Calculated properties

We ran r²SCAN on Nb3ScO6 (#182) and found that its compression modulus is 173 GPa.